DFT results

DFT-r2SCAN run on BaNiGe (Pnma) finished: permittivity at 633 nm (ε1) = 0.96, permittivity at 633 nm (ε2) = 9.7
DFT-r2SCAN run on AgAu4Zn3 (P4/mmm) finished: permittivity at 633 nm (ε1) = -15, permittivity at 633 nm (ε2) = 7.9